anatase TiO2 with 2 In for Ti and 1 W for Ti in 16 formula units (lowest arrangement found, stress-free, space group C2, the ideal anatase cell's axes a ≤ b, single domain at 0 K and fixed strain) was studied in r2SCAN+rVV10 with PBEsol's Born charges and ε∞ (remark: this method missed its lab check; seems to include a switch that may be irreversible; the cell is polar, so this may be a frozen ferroelectric's response), where its ΔD/(ε0 ΔE) along b between E = ±1 MV/cm equals 78.3, its polarization change ΔP along b under a field of 1 MV/cm applied in the stiffer sense equals 4.39 μC cm⁻², its energy stored per unit volume in a 1 MV/cm field along the stiffer of the ±b directions equals 2.15 J/cm³, its field-induced polarization at 1 MV/cm along b in the softer sense equals 9.30 μC cm⁻² and its energy-storage density W at E = 1 MV/cm (E ∥ b, softer polarity) equals 2.38 J/cm³.